Calculated properties

According to GGA-PBEsol, Pca2₁ ZrO$_2$ with 6.25% Al on cation sites, compensated by vacancies on 1.56% of O sites (on a (001) polar-phase template at +3% epitaxial strain, in its own energetically favored orientation, one Zr$_{30}$Al$_2$O$_{63}$ quasirandom configuration) (remark: not checked against measurements) has an E − E(monoclinic film) of 82.7 meV per formula unit.
At the r²SCAN level, Ga-substituted Pbca Hf$_{0.5}$Zr$_{0.5}$O$_2$ (antipolar orthorhombic), Ga/(all cations) = 6.25%, compensating O vacancy site fraction = 1.56% (on a (111) polar-phase template at +3% epitaxial strain, in its own energetically favored orientation, one Hf$_{15}$Zr$_{15}$Ga$_2$O$_{63}$ quasirandom configuration) (remark: not checked against measurements) shows an E − E(monoclinic film) of 51.8 meV per formula unit.
According to GGA-PBEsol, orthorhombic antipolar Hf$_{0.5}$Zr$_{0.5}$O$_2$ (space group No. 61, Pbca) containing silicon on 6.25% of its cation sites (on a (111) polar-phase template at +3% epitaxial strain, in its own energetically favored orientation, one Hf$_{15}$Zr$_{15}$Si$_2$O$_{64}$ quasirandom configuration) (remark: not checked against measurements) has an E − E(monoclinic film) of 91.4 meV per formula unit.
At the DFT-LDA level, orthorhombic antipolar ZrO$_2$ (space group No. 61, Pbca) containing silicon on 6.25% of its cation sites (on a (001) polar-phase template at +3% epitaxial strain, in its own energetically favored orientation, one Zr$_{30}$Si$_2$O$_{64}$ quasirandom configuration) (remark: not checked against measurements) shows an E − E(monoclinic film) of 108.6 meV per formula unit.
According to HSE06 on r2SCAN+rVV10 geometries, orthorhombic antipolar HfO$_2$ (space group No. 61, Pbca) containing silicon on 6.25% of its cation sites (on a (111) polar-phase template at +3% epitaxial strain, in its own energetically favored orientation, one Hf$_{30}$Si$_2$O$_{64}$ quasirandom configuration) (remark: not checked against measurements) has an E − E(monoclinic film) of 81.6 meV per formula unit.
At the DFT-LDA level, Al-substituted Pbca Hf$_{0.5}$Zr$_{0.5}$O$_2$ (antipolar orthorhombic), Al/(all cations) = 6.25%, compensating O vacancy site fraction = 1.56% (on a (111) polar-phase template at +3% epitaxial strain, in its own energetically favored orientation, one Hf$_{15}$Zr$_{15}$Al$_2$O$_{63}$ quasirandom configuration) (remark: not checked against measurements) shows an E − E(monoclinic film) of 37.3 meV per formula unit.
According to GGA-PBEsol, the polar Pca2₁ phase of Hf$_{0.5}$Zr$_{0.5}$O$_2$ with 6.25 cat.% Ge (on a (001) polar-phase template at +3% epitaxial strain, in its own energetically favored orientation, one Hf$_{15}$Zr$_{15}$Ge$_2$O$_{64}$ quasirandom configuration) (remark: not checked against measurements; the best-oriented polar phase is strongly distorted) has an E − E(monoclinic film) of 76.4 meV per formula unit.